H-modified Mo(110) (1.2 H nm⁻² added to the bare surface), recoil ejection of MoH from the surface, collective kick of the MoH unit (shared ligands in) along the surface normal, outward, 10 Mo–Mo and 2 H–Mo bonds to the surface, Mo at −1.11 Å relative to the highest atom, 0.84 nm² cell, 0 K, one 7.852 eV trajectory, departing species = kicked atoms with ligands that went along, minus any shed; r2SCAN molecular dynamics; F_max, restoring force on the departing fragment 2.88 eV/Å; Δz at F_max for the departing fragment 0.54 angstrom
monoclinic HfO2(-111), starting from the bare surface, with 2 Br put in place of O at 0.8 per nm², recoil ejection of HfBr2 from the surface, one trajectory at a recoil energy of 18.18 eV, collective outward-normal kick to HfBr2 including bridging ligands, 5 Hf-O and 3 Br-Hf surface bonds, Hf 1.98 Å below the highest atom, 1.31 nm² cell, 0 K, departing species defined as the kicked atoms and any ligands hanging on them, excluding any that split off; r2SCAN molecular dynamics; F_max, restoring force on the departing fragment 6.82 eV/Å; Δz at F_max for the departing fragment 0.78 angstrom